First-principles data

Q: What does r2SCAN+U give for Cs2TlVF6 in Fm-3m, #225?
A: The density ρ is 5.36 g/cc and the energy above the lowest-energy combination of other phases is -7 meV per atom.
Measurements on it find a density of 5.38 g/cm³ (elpasolite, powder).

Q: What does r2SCAN+rVV10 give for Tl2Sn2S3 in C2/c?
A: The theoretical band-gap energy is 0.81 eV.

Q: What does r²SCAN give for K2CaP4O12 in I-4, #82?
A: The heat of formation is -2.59 eV per atom.

Q: What does r2SCAN+U give for ScCrV2O6 in Ibca?
A: The cell volume per atom is 10.7 Å3/atom.